First-principles data

## rhombohedral AuCrO₂ [#166]
r2SCAN meta-GGA results
ΔHf: -1.59 eV/atom